DFT results

When tetragonal Fe4Co in #87 is calculated with DFT (PBEsol), the volume per atom is 11 Å³ per atom.
When monoclinic LaScNb2O8 in #8 is calculated with HSE06+D3(BJ)-ATM, the calculated bandgap energy is 4.4 eV.
When orthorhombic Ta2Ti2Si3Ge in #47 (superlattice period 1 + 1) is calculated with DFT (PBE), the volume per atom is 16 Å³ per atom.
When tetragonal HfTiH4 in #123 (superlattice period 1 + 1) is calculated with MACE-MPA-0 (machine-learned potential) (remark: doubtful: it relaxed to a cell whose proportions differ from the given one's by over 8%), the arithmetic mean of the Voigt and Reuss shear moduli is 61.68 GPa, the Young's modulus (Voigt–Reuss–Hill average) is 164.7 GPa, the Poisson's ratio (Hill) is 0.335, the longitudinal sound velocity vl (polycrystalline) is 5.587 km s⁻¹, the transverse elastic wave velocity in the polycrystal is 2.785 km s⁻¹ and the Debye temperature from elastic constants is 464.8 K.
When trigonal TiMoC in #156 is calculated with DFT (PBEsol), the volume per atom is 12 Å³ per atom.
When monoclinic TaNbRe2 in #12 is calculated with DFT (r2SCAN), the DOS near EF (about ±0.4 eV) is 0.522 states/eV per atom.
When orthorhombic Ba3SrBiSb in #47 (superlattice period 2 + 2) is calculated with DFT (PBE), the E_f is -0.8 eV/atom.
We ran DFT (PBEsol) on HfZrGeSiS2 in Pmm2 (1 + 1 superlattice) and found that its calculated bandgap energy is 0.0 eV.